{"formula": "NaSrSnNbO6", "sg": "F-43m", "xc": "DFT (LDA)", "calculated minimum vertical band gap [eV]": 3.504}